With SevenNet-l3i5 (machine-learned potential), we obtain for a (110)-oriented MgTiAu4 surface in P4/mmm (4.8 Å thin film) a γ_surf of 0.7 J/m^2.

Calculations on the (110) surface of ZrNH in F-43m (7.0 Å film) with GGA-PBEsol yield a γ_surf of 1.4 J/m^2.